With PBEsol ΔSCF on r²SCAN+rVV10 geometries, we obtain for a C atom (in a molecule with no bond to the surface; bonded to 3 H and C; one of 2 alike) of intact adsorbed SiH3(NEt2) on low-cristobalite SiO2 (101) facet terminated by single silanols at 4.9/nm² (at a coverage of 0.61/nm²) (remark: its lab check passed, but had no case like this) an E_B(C 1s) (adsorbate-free surface E_vac = 0, calibrated to one experimental line) of 290.36 eV.